solid Al(C14H26N3)(Et)2 (C14H26N3 has SMILES CC(C)(C)NCc1ccc(CNC(C)(C)C)[n-]1), crystal of discrete molecules packed in P21/c, 4 f.u. in the primitive cell; rev-vdW-DF2; average length of the Al–N bonds 2.016 Å; average length of the Al–C bonds 1.988 Å; shortest intermolecular C···H distance 2.47 Å; closest intermolecular H···H contact 2.14 Å; closest intermolecular C···C contact 3.59 Å; shortest intermolecular Al···C distance 4.24 Å